We ran DFT (r2SCAN) on an O atom (bonded to 1 In and 2 Ga; 3.45 Å from the defect) at an O vacancy holding one H (charge +1; as H on metal; the missing O was bonded to 2 Ga and 1 Zn; nearest metals Ga at 1.8 Å, Ga at 2.1 Å, Zn at 2.7 Å, In at 3.6 Å and In at 3.9 Å) in amorphous InGaZnO4 of low density (5.24 g/cm³) (remark: not checked against measurements; a learned potential made the glass; without the cell's charged background, about 0.2 eV higher per unit of positive charge; with the core hole its sign may differ) and found that its initial-state O 1s binding-energy shift (relative to its element's mean in the defect-free film) is 0.16 eV and its initial-state O 1s binding-energy shift (relative to the same atom without the defect) is 0.08 eV.